otherwise H-terminated 4H-SiC(0001) with bilayer steps, reaction SiCl4(g) → SiCl3* + Cl* (dissociative adsorption; SiCl3 goes to the C atom and Cl to the Si atom) at an atom of a step's edge and the lower terrace's nearest (bare C and bare Si), periodic surface cell, 2.62 nm² by r2SCAN+rVV10 → d(Si–C) at the TS (bond formed) 3.31 angstrom, d(Cl–Si) at the TS (bond formed) 2.37 angstrom, transition-state interatomic distance of the Si–Cl bond broken in the reaction 2.18 angstrom, lower limit of the transition-state imaginary frequency 100 cm⁻¹